Computed values

B4NP3 (space group P3m1) was studied in MACE-MPA-0 (machine-learned potential), where its elastic stiffness coefficient c44 equals 80.44 GPa, its ν_VRH equals 0.261, its hardness (Vickers, empirical estimate) equals 14.31 GPa, its polycrystalline longitudinal elastic wave velocity vl equals 9.868 km s⁻¹, its transverse elastic wave velocity in the polycrystal equals 5.614 km s⁻¹ and its θD^el equals 852.1 K. RbAg2CuS2 (space group I4/mmm) was studied in optB88-vdW (remark: doubtful: the gap is so narrow that the bands may be inverted), where its orientationally averaged effective hole mass (harmonic average) equals 0.813 m_e. Within r2SCAN, Pb3STe2 (space group P-3m1) is found to have an average volume per atom of 31.9 A^3/atom. Within r2SCAN+rVV10, BaSrGe4Sb4 (space group P2/m) is found to have an avg. NN distance at the Sb site (3 neighbors) of 2.786 Å.